Simulation summary

Si3Ge (P-4m2) containing 1.5×10²¹ Tl atoms/cm³ in place of 12.5% of the Ge atoms, atomically ordered alloy, neutral dopants on a regular lattice, r2SCAN cell of the dopant-free crystal, SOC off by DFT (r2SCAN) (remark: the same calculation in HSE06 missed its lab check; the mass is rough, as the band is strongly mixed) => optical effective mass of the holes 0.377 m_e, unscreened plasma energy 2.35 eV
heavily Be-doped InAlP2 (P-4m2) with 6.25% substitution on the Al sublattice (6.8×10²⁰ cm⁻³), atomically ordered alloy, neutral dopants on a regular lattice, r2SCAN cell of the dopant-free crystal, SOC off by TASK on r2SCAN geometries (remark: the same calculation in HSE06 missed its lab check) => optical effective mass of the holes 0.660 m_e, unscreened plasma energy 1.19 eV
Be-substituted BP (F-43m, 1.56% Be occupancy on the B site, 6.7×10²⁰ cm⁻³), neutral dopants in a periodic supercell, undoped r2SCAN lattice parameters, without SOC by DFT (r2SCAN) (remark: the same calculation in HSE06 missed its lab check) => optical effective mass of the holes 0.409 m_e, unscreened plasma energy 1.50 eV